Simulation summary

- ordered Hf₀.₈₇₅Zr₀.₁₂₅O₂ (P1̄): r2SCAN meta-GGA ρ_calc 9.55 g/cm3, energy above the convex hull of competing phases 0 meV atom⁻¹, atomisation energy per atom 7.78 eV per atom